DFT results

r2SCAN with HSE06 band edges predicts that the point defect Al_Ti in PdTiO4 in I41md, #109 (remark: further charges may be stable) has a unpaired electrons (charge 0) of 1 and a unpaired electrons (charge -1) of 0.00.

DFT-HSE06 predicts that C on O's site next to In on Ga's site in beta-Ga2O3 in C2/m (remark: the host may rearrange around C_O–In_Ga(+2)) has a net spin moment (charge +2) of 0 μB.

DFT-r2SCAN gives the (110) surface of Ca2Pt2ZnAl in Ibam (ending in Pt over Ca) a work function of 3.52 eV.

DFT-HSE06 predicts that the Bi7O5F11(1 0 0) surface in C2, #5 (terminated by F over BiF, from the bulk band edges) has an electron affinity of 2.36 eV.

DFT-r2SCAN predicts that the MnSnSb(0 1 0) surface in Fmmm, #69 (terminated by half a layer of Sb over Sn) has an outer atoms move out from slab middle (Sb) of -0.24 Å.

r2SCAN+rVV10 predicts that the (001) surface of orthorhombic GeS in Pnma (ending in S over Ge) has a surface energy of 0.53 J/m2.

DFT-HSE06 predicts that the BaTiOF4(0 0 1) surface in Pbcm, #57 (terminated by half a layer of OF2 over BaTiF2, from the bulk band edges) has an electron affinity of 4.04 eV.

r2SCAN with HSE06 band edges predicts that the point defect Sr_i in scheelite-type SrMoO4 (at the chemical potential limit most favorable to the defect) (remark: further charges may be stable) has a formation energy with Fermi level at valence band top (charge +2) of -3.48 eV, a formation energy with Fermi level at valence band top (charge +1) of 0.14 eV and a formation energy with Fermi level at valence band top (charge 0) of 4.46 eV.

r2SCAN with HSE06 band edges gives the point defect Ce_Mg in MgCN2 in R-3m, #166 (at the chemical potential limit most favorable to the defect) a formation energy with Fermi level at valence band top (charge +2) of -1.61 eV, a formation energy with Fermi level at valence band top (charge +1) of -0.77 eV, a formation energy with Fermi level at valence band top (charge -1) of 6.67 eV, a formation energy with Fermi level at valence band top (charge -2) of 11.60 eV, a formation energy with Fermi level at valence band top (charge -3) of 16.65 eV and a formation energy with Fermi level at valence band top (charge -4) of 22.33 eV.

DD-RSH-CAM gives La on Sr's site in SrCaZnP2 in Cmc21 a transition level above valence band (+1/0) of 1.19 eV and a transition level below conduction band (+1/0) of 0.03 eV.

r2SCAN with HSE06 band edges gives the point defect W_Si in sinoite (Si2ON2) a transition level above valence band (+1/0) of 3.10 eV, a transition level below conduction band (+1/0) of 3.51 eV, a transition level above valence band (0/-1) of 4.77 eV, a transition level below conduction band (0/-1) of 1.84 eV, a transition level above valence band (-1/-2) of 5.09 eV and a transition level below conduction band (-1/-2) of 1.52 eV.

DFT-HSE06 predicts that the point defect F_O in Ca(OH)Cl in P63mc, #186 has a transition level above valence band (+1/-1) of 4.15 eV and a transition level below conduction band (+1/-1) of 2.74 eV.